Compound; Space group; Method; Remark; Result
Ca4Au5Ge3; Cm; r2SCAN, for the best-conducting or the mean polarisation; above a zero of ε1 at 0.74 eV that is too damped to count; energy of the lowest plasmon for the best-conducting or the mean polarisation 12.52 eV
Cs2P2S6; Immm; rev-vdW-DF2; -; "density 2.94 g/cm³; energy above competing phases -51 meV/atom"